formula & space group & method & result \\
\hline
Li$_4$GdSbO$_6$ & #5 & DFT-r2SCAN & Gd local moment 6.84 μ_B \\
Cu3Al2(SeO3)6 & P21/c & r²SCAN+U & NN Se–O separation 1.69 Å; NN Al–O separation 1.85 Å; NN Cu–O separation 1.94 Å \\